First-principles data

crystal; system; functional; remark; oxygen-17 quadrupolar coupling C_Q [MHz]
reduced-density amorphous InGaZnO4 (ρ = 4.75 g cm⁻³); O atom (bonded to 1 In, 1 Ga and 1 Zn at 1.85 to 2.08 Å), defect-free, quenched sample 4; HSE06 on r2SCAN geometries; "such values missed their lab check; a learned potential made the glass"; 5.50